DFT results

| Compound | Space group | Theory | Remark | Calculated bandgap [eV] |
|---|---|---|---|---|
| CsAsCl4 | Cmmm, No. 65 | HSE06@PBE | - | 2.88 |
| FeAlNP | P3m1 | HSE | not the ground state | 0.00 |